Within r2SCAN, Mg10Ti4TaCO9N5 (P3m1) is found to have a ratio of the second-greatest to the greatest of the three principal plasma energies of 1, a share of sunlight that a flat surface absorbs of 56 %, a transmittance of daylight through a film 200 nm thick of 7 %, a plasmonic quality −ε1/ε2 at 555 nm of 0.00, a reflectance at 555 nm of 8 % and a contrast of the reflectance between polarisations at 555 nm of 0 points. SbAs2Se6 (C2/c) was studied in r2SCAN+rVV10, where its ratio of the second-greatest to the greatest of the three principal plasma energies equals 0.56, its share of sunlight that a flat surface absorbs equals 55 %, its transmittance of daylight through a film 200 nm thick equals 0.00 %, its plasmonic quality −ε1/ε2 at 555 nm equals 0.00, its reflectance at 555 nm equals 49 % and its contrast of the reflectance between polarisations at 555 nm equals 10 points. Within r2SCAN+rVV10, Y2MnTe7 (Cmmm) is found to have a ratio of the second-greatest to the greatest of the three principal plasma energies of 0.97, a share of sunlight that a flat surface absorbs of 44 %, a transmittance of daylight through a film 10 nm thick of 60 %, a plasmonic quality −ε1/ε2 at 633 nm of 0.00, a reflectance at 633 nm of 49 % and a contrast of the reflectance between polarisations at 633 nm of 29 points. Within r2SCAN, La2Sc2O (P4/mmm) is found to have a ratio of the second-greatest to the greatest of the three principal plasma energies of 0.87, a share of sunlight that a flat surface absorbs of 40 %, a transmittance of daylight through a film 10 nm thick of 31 %, a plasmonic quality −ε1/ε2 at 633 nm of 0.39, a reflectance at 633 nm of 59 % and a contrast of the reflectance between polarisations at 633 nm of 2 points. Er5Hg2Te2 (Cmce) was studied in r2SCAN, where its ratio of the second-greatest to the greatest of the three principal plasma energies equals 0.98, its share of sunlight that a flat surface absorbs equals 53 %, its transmittance of daylight through a film 10 nm thick equals 38 %, its plasmonic quality −ε1/ε2 at 250 nm equals 0.00, its reflectance at 250 nm equals 38 % and its contrast of the reflectance between polarisations at 250 nm equals 11 points. RuO2 (Pbcn) was studied in r2SCAN+rVV10 (remark: only rough, in a semimetal), where its ratio of the second-greatest to the greatest of the three principal plasma energies equals 0.52. Sr3La2Ge2S4 (R-3m) was studied in r2SCAN+rVV10, where its ratio of the second-greatest to the greatest of the three principal plasma energies equals 1, its share of sunlight that a flat surface absorbs equals 63 %, its transmittance of daylight through a film 200 nm thick equals 0.00 %, its plasmonic quality −ε1/ε2 at 555 nm equals 0.00, its reflectance at 555 nm equals 26 % and its contrast of the reflectance between polarisations at 555 nm equals 7 points. Within r2SCAN, Zr3Se4 (Cmmm) is found to have a ratio of the second-greatest to the greatest of the three principal plasma energies of 0.75, a share of sunlight that a flat surface absorbs of 44 %, a transmittance of daylight through a film 200 nm thick of 0.00 %, a plasmonic quality −ε1/ε2 at 555 nm of 0.25, a reflectance at 555 nm of 34 % and a contrast of the reflectance between polarisations at 555 nm of 15 points. Within r2SCAN, rock-salt LaTe is found to have a ratio of the second-greatest to the greatest of the three principal plasma energies of 1, a share of sunlight that a flat surface absorbs of 52 %, a transmittance of daylight through a film 10 nm thick of 73 %, a plasmonic quality −ε1/ε2 at 633 nm of 0.13, a reflectance at 633 nm of 33 % and a contrast of the reflectance between polarisations at 633 nm of 0 points. Si2Te3 (P63/mmc) was studied in r2SCAN, where its ratio of the second-greatest to the greatest of the three principal plasma energies equals 1, its share of sunlight that a flat surface absorbs equals 54 %, its plasmonic quality −ε1/ε2 at 1550 nm equals 0.06, its reflectance at 1550 nm equals 63 % and its contrast of the reflectance between polarisations at 1550 nm equals 33 points. Within r2SCAN, Mg3GeN (Pm-3m) is found to have a ratio of the second-greatest to the greatest of the three principal plasma energies of 1, a share of sunlight that a flat surface absorbs of 49 %, a transmittance of daylight through a film 200 nm thick of 3 %, a plasmonic quality −ε1/ε2 at 555 nm of 0.00, a reflectance at 555 nm of 14 % and a contrast of the reflectance between polarisations at 555 nm of 0 points. Within r2SCAN+rVV10, alpha-PbO2 (Pbcn) (remark: only rough, in a semimetal) is found to have a ratio of the second-greatest to the greatest of the three principal plasma energies of 0.96. AsSe2 (P-3m1) was studied in r2SCAN, where its ratio of the second-greatest to the greatest of the three principal plasma energies equals 1, its share of sunlight that a flat surface absorbs equals 54 %, its transmittance of daylight through a film 10 nm thick equals 43 %, its plasmonic quality −ε1/ε2 at 633 nm equals 0.00, its reflectance at 633 nm equals 32 % and its contrast of the reflectance between polarisations at 633 nm equals 0 points.